Simulation summary

amorphous InGaZnO4 (cooled at 270 K/ps), In atom (bonded to 5 O; 2.71 Å from the defect) at interstitial H (charge -1; as a hydroxyl; nearest metals Ga at 2.5 Å, In at 2.7 Å, Zn at 3.0 Å, In at 3.4 Å and In at 3.5 Å) by HSE06 on r²SCAN geometries (remark: such values missed their lab check, which had only other elements; a learned potential made the glass; it may ionize in a larger cell; metals trap two of the electrons, and in HSE06 such forms are almost never as stable as charge +1) -> ¹¹⁵In nuclear quadrupole coupling constant (C_Q) -229 MHz